TASK on r²SCAN geometries run on InGaZnO4 (R3m) containing 3.1×10²¹ cm⁻³ of Y_Zn defects (25% of Zn sites), crystal with Ga and Zn in separate layers, periodic array of neutral dopants, at the undoped r2SCAN lattice, no spin-orbit coupling (remark: the same calculation in HSE06 missed its lab check) finished: calculated carrier-induced bandgap shift at matched electron density (undoped host, uniform neutralising background) = -0.074 eV, optical band gap widening (undoped host, same electron concentration, jellium background) = 1.866 eV, Drude effective mass of the pure host with as many conduction electrons on a homogeneous positive background = 0.649 m0, Drude plasma frequency of the pristine host with the same electron concentration and a uniform compensating background = 2.55 eV
transition-state theory on ωB97M-V//r²SCAN+rVV10 run on amorphous HfO2 with 6.7 OH/nm², reaction O-H* + Hf(MeCp)2Me2 → O-Hf(MeCp)Me2* + MeCpH (Hf(MeCp)2Me2 = dimethylbis(methylcyclopentadienyl)hafnium) at a full inhibitor layer of aniline (bound by aniline + OH* → C6H6N* + H2O; 4.2 per nm²), 1.19 nm² cell, gas at 10 Pa (remark: not checked against measurements; crowded by its periodic images; from a constrained structure, not a true saddle; one patch of a glass that a learned potential made; with estimated vibrations) finished: log10[k(250 °C)/s⁻¹] for the adsorbed precursor state reacting = -52.6
DFT-r2SCAN run on TaP in No. 109, suspended (100)-oriented film, 0.5 nm in thickness,, 3 atomic layers, 300 K, current along [010], by projection on atomic spheres (remark: magnetic here, unlike the bulk, perhaps spuriously) finished: relative contribution of atomic layer 1 from the top (tantalum and phosphorus) to the ballistic conductance = 35.1 %, relative contribution of atomic layer 2 from the top (tantalum and phosphorus) to the ballistic conductance = 29.8 %
harmonic transition-state theory on optB88-vdW//rev-vdW-DF2 run on reaction SiBr2N(CH3)2* → SiBrN(CH3)2* + Br* on Si-terminated ZrSi2(021) (axes c < a < b) (remark: the same calculation in rev-vdW-DF2 missed its lab check on barriers; no saddle, as the path falls straight to the products) finished: 200 °C forward rate constant, log10(k/s⁻¹) = 12.1, 300 °C forward rate constant, log10(k/s⁻¹) = 12.2, 400 °C forward rate constant, log10(k/s⁻¹) = 12.3, common logarithm of the rate constant of the back reaction in s⁻¹ per site, at 300 °C and unit coverages = 5.6
scalar-relativistic r²SCAN run on an isolated pair of neutral Kr and Sn atoms, lowest electronic state found, relative to the separate atoms (remark: not checked against measurements) finished: interatomic potential energy U(r) at r = 0.7 Å = 909.2 eV, interatomic potential energy U(r) at r = 0.8 Å = 555.4 eV, interatomic potential energy U(r) at r = 0.9 Å = 343.0 eV, interatomic potential energy U(r) at r = 1 Å = 218.9 eV, interatomic potential energy U(r) at r = 1.1 Å = 144.6 eV, interatomic potential energy U(r) at r = 1.2 Å = 98.14 eV
harmonic transition-state theory on RPBE//rev-vdW-DF2 run on step AlCl(ad) + H(ad) → HCl(ad) + Al(ad) on the Ir (111) facet (remark: no saddle was found on the path) finished: lg(k_f/s⁻¹) at 200 °C, site-normalised, unit coverages = -12.2, lg(k_f/s⁻¹) at 300 °C, site-normalised, unit coverages = -7.6, lg(k_f/s⁻¹) at 400 °C, site-normalised, unit coverages = -4.2, common logarithm of the rate constant of the back reaction in s⁻¹ per site, at 300 °C and unit coverages = 13.1
DFT-r2SCAN run on amorphous multicomponent oxide with In, Ga and Zn cations in a mole ratio of 3:1:1, O atom (bonded to 2 In, 1 Ga and 1 Zn; 3.27 Å from the defect) at interstitial H (charge +1; as a hydroxyl; nearest metals Ga at 2.6 Å, In at 2.6 Å, In at 2.6 Å, In at 3.0 Å and Zn at 3.2 Å) (remark: such values missed their lab check; a learned potential made the glass) finished: electric quadrupole coupling constant C_Q of the O-17 nucleus = -2.19 MHz, quadrupole asymmetry parameter η = 0.71
DFT-HSE06 run on Cl_O in amorphous In-Zn oxide (In:Zn = 1:3), at an O site originally bonded to Zn at 1.98 Å, Zn at 2.03 Å, Zn at 2.04 Å, In at 2.06 Å, Fermi level at the conduction band minimum, against ½Cl2 and ½O2 (remark: a learned potential made the glass; not checked against measurements; one site in one model) finished: defect formation energy E^f[X^q] for q = +1 = 1.64 eV
DFT-PBEsol run on Ta in Im-3m, Co on Ta's site (remark: this method missed its lab check) finished: diagonal component of the isotropic elastic dipole tensor, P_11 = P_22 = P_33 (positive for lattice expansion) = -9.9 eV
HISS run on oxygen vacancy in amorphous indium–gallium–zinc oxide (In:Ga:Zn atomic ratio 5:1:3), mean over sites (remark: a learned potential made the glass; not checked against measurements; leaves out sites that trap nothing, so probably too deep for the whole film; some of its traps are shallow in r2SCAN, and may ionise in a larger cell) finished: E_c − ε(+2/0) = -0.06 eV, depth of the ε(+2/0) transition level below the CBM, after any downhill hop at each charge = -0.32 eV, E_C − ε(+2/0), both charge states at one site = 0.10 eV
DFT-HSE06 run on V_O near the interfaces of a HfO2/SiO2 bilayer on Si(001), 0.1 Å into the amorphous SiO2 from interface 2, the first interface of SiO2 with HfO2, at a site bonded to 2 Hf + 1 Si, Fermi level at the VBM of Si, against O2 molecules (remark: one site in one model; not checked against measurements) finished: E^f (q = 0) = 5.53 eV
ωB97M-V/SMD//B3LYP-D4 with no outer waters run on aqueous complexation reaction [In(H2O)6]3+ + C3H10N2 = [In(C3H11N2)(OH)(H2O)4]3+ + H2O, ligand, in any protonation state: 1,3-diaminopropane (remark: this method missed its lab check; the method's mean absolute error on like measurements is 8.1 log units) finished: lg K for complex formation at 25 °C = 14.8, ΔG° of reaction at 25 °C = -84.2 kJ/mol
DFT-r2SCAN run on interstitial H in amorphous In-Ga-Zn oxide (In:Ga:Zn = 3:1:2), charge -1, as a hydroxyl whose O is bonded to In at 2.17 Å, In at 2.19 Å, with the next O 2.01 Å from H (remark: a learned potential made the glass; this method's wavenumbers just missed their lab check) finished: harmonic O-H stretching frequency = 3437 cm-1, d_O-H = 0.981 angstrom, Bader charge of H = 0.59 e
r²SCAN with semicore states run on low-density a-InGaZnO4 (ρ = 5.24 g/cm³), O atom (bonded to 2 In and 2 Ga at 2.02 to 2.24 Å), defect-free, quenched sample 3 (remark: such values missed their lab check; a learned potential made the glass) finished: electric quadrupole coupling constant C_Q of the O-17 nucleus = -3.10 MHz
DD-PBE0 on HSE06 geometries run on α-quartz SiO2, nearest-neighbor C_{O}–C_{O} pair, charge -1, spin 1/2, about C1 symmetry, nucleus: Si with 3 O at 1.62 to 1.64 Å and 1 C at 1.80 Å, 1.8 Å from the atom with the most spin finished: Voronoi spin population of the atom = 0.025 electrons
harmonic transition-state theory on r²SCAN+rVV10//rev-vdW-DF2 run on Al(C2H5)Br* → Al(C2H5)* + Br* on the Al-terminated Al3Ti(110) surface (remark: the same calculation in rev-vdW-DF2 missed its lab check on barriers) finished: 200 °C forward rate constant, log10(k/s⁻¹) = 10.6, 300 °C forward rate constant, log10(k/s⁻¹) = 11.0, 400 °C forward rate constant, log10(k/s⁻¹) = 11.2, common logarithm of the rate constant of the back reaction in s⁻¹ per site, at 300 °C and unit coverages = 12.3